Simulation summary

According to MS2, Sc2In2BN5 (Cm) has a CBM effective mass of 0.25 m_e.